Crystal	Symmetry	Case	Theory	Remark	Result
Cr3Ir7	Amm2, #38	-	r²SCAN	-	magnetic moment 0.0 μB/atom
baddeleyite-type scandium oxyfluoride	-	(11-1) face	r²SCAN	-	surface energy 0.9 J/m²
CrBrCl2	C2/m	-	r²SCAN+rVV10	the magnetic order is undecided	largest atomic magnetic moment 2.72 Bohr magnetons; net magnetization 0.37 T; energy advantage of parallel spin alignment over the best alternative arrangement 0.0 meV per magnetic atom
BeAl2SiN4	Pc, #7	-	r²SCAN	-	shear modulus μ 151 GPa; Young's modulus 370 GPa
BiPd3O6	Cmmm, #65	-	r²SCAN	-	calculated band gap 0.0 eV
Cs2KSbBr6	Fm-3m	-	r²SCAN	-	magnetic moment 0.0 μB/atom
Ag2CdGeTe4	I-4, #82	-	r²SCAN+rVV10	-	mass density 5.97 g cm⁻³; energy above the convex hull of competing phases 6 meV atom⁻¹; cohesion energy 2.89 eV/atom
Zr2ReIn	P4/mmm	-	PBEsol	-	mass density 10.29 g cm⁻³; energy above the convex hull of competing phases 23 meV atom⁻¹; DOS(E_F) 0.30 per eV per atom